First-principles data

α-aluminum oxide, defect pair of a H interstitial defect and Ga replacing Al, charge 0, spin 1/2, about C3 symmetry, nucleus: O with 4 Al at 1.87 to 1.99 Å and 1 H at 2.02 Å, 2.02 Å from the atom with the most spin, mean of 3 alike
functional: DD-PBE0 on HSE06 geometries
remark: this charge is never the stable one
isotropic ¹⁷O hyperfine coupling a: -37.4 MHz
axial ¹⁷O hyperfine coupling b (A∥ = a + 2b): -9.23 MHz
quadrupole coupling eQVzz/h of ¹⁷O: 2.22 MHz
net spin on the atom (in its Voronoi cell): 0.049 electrons

monoclinic HfO2 in P21/c, Al on Hf's site next to Ta on Hf's site, charge -1, spin 1/2, about C1 symmetry, nucleus: O with 1 Al at 2.10 Å, 2 Hf at 2.15 to 2.36 Å and 1 Ta at 2.23 Å, 2.23 Å from the atom with the most spin
functional: r²SCAN on HSE06 geometries
remark: in a test radical the isotropic part was over 25% off the all-electron value
isotropic ¹⁷O hyperfine coupling a: -3.19 MHz
axial ¹⁷O hyperfine coupling b (A∥ = a + 2b): -3.34 MHz